CoGaB₂O₆ (R-3, #148), point defect Cd_Ga, 1/4 substitution
functional: LMBJ
net spin moment of the cell: 7 μB
largest spin moment on one atom: 1.932 μB

RbHS (rubidium bisulfide) (Cmcm, #63)
functional: HSE
lattice constant a: 4.980 Å
lattice constant b: 7.361 Å
lattice constant c: 8.763 Å
density: 2.451 g/cm³
mean distance to the nearest neighbour: 2.005 Å
shortest distance between two atoms: 1.342 Å

TiMnPtAl (F-43m, #216), point defect Ag_Pt, 1/8 substitution
functional: r²SCAN
remark: doubtful
net spin moment of the cell: 0.407 μB
largest spin moment on one atom: 0.043 μB

SrCa₄S₅ (C2/m, #12)
functional: GGA-PBEsol
lowest optical phonon at the zone centre (negative if imaginary): 101.5 cm⁻¹

4H-stannic sulfide, point defect Cr_Sn, 1/8 substitution
functional: r²SCAN+rVV10
lattice constant a: 3.656 Å
lattice constant c: 11.48 Å
mean distance from the doped site to its 6 nearest neighbours: 2.432 Å
change in volume per atom: -4.100 %

Bi₃AsS₃ (P2₁/m, #11), (010)-oriented surface, thickness t = 10.3 Å
functional: TASK
electron affinity: 4.1 eV

Ca₅Au₄Ge (P4/mmm, #123), (110)-oriented surface, thickness t = 7.5 Å
functional: GGA-PBEsol
surface energy: 0.7 J/m2

TiWCN (P3, #143), neutral point defect V_W (next to 3 C and 3 N), 36 atoms per supercell
functional: r²SCAN+D3(BJ)-ATM+SOC
remark: doubtful: the cells may differ in a second way, such as a distortion that only some of them made, so their differences needn't come from the stated change
density of states within about 0.4 eV of the Fermi level: 0.374 states/eV per atom

CuZn₂Al, thin film exposing the (100) face, ca. 9 Å thick, in the ordered crystal's own setting
functional: MS-PBEl
work function: 4.4 eV

Ni₈PdAuSn₂ (P-1, #2)
functional: PET-OMat-S (machine-learned potential)
energy of formation: -0.1 eV/atom

Sr₂Au₃AgGa₄ (P-4m2, #115), neutral point defect V_Au (5-fold site), 30 atoms per supercell
functional: HSE
density of states within about 0.4 eV of the Fermi level: 0.385 states/eV per atom

Pd₂TlSe₃ (P-3m1, #164), point defect Ge_Tl, 1/6 substitution
functional: BEEF-vdW
substitution energy: 1.1 eV